According to RPBE ΔSCF on r2SCAN+rVV10 geometries, an O atom (bonded to H, and to 2 Pt of the surface) of intact adsorbed OH on bare Pt(111) (coverage 0.94 per nm²) (remark: not checked against measurements) has a work-function-corrected O 1s binding energy shift vs. O with 2 bonded H neighbours in H₂O vapour (Φ of the adsorbate-free surface added) of -3.87 eV.
At the r2SCAN meta-GGA level, Co diffusion along the (10-13)[1-210] symmetric tilt grain boundary in hcp Ru (remark: this method missed its lab check) shows a substitutional Co energy relative to the most stable Co site there of 0.00 eV, a relative energy of the substitutional Co–vacancy pair on Ru sites, referenced to the most stable Co state there of 1.96 eV and an excess energy of interstitial or interstitialcy Co over the most favorable Co state there of 2.43 eV.